DFT results

Ag substitution for Si at the (011) TB of C54 TiSi2, in place of one silicon atom 2.0 Å off the boundary plane, one impurity atom per 1.13 nm², indexed with a < b < c by r²SCAN (remark: not checked against measurements) -> E_seg vs. substitutional solute in bulk TiSi2 (E_seg < 0: segregation favored) -0.27 eV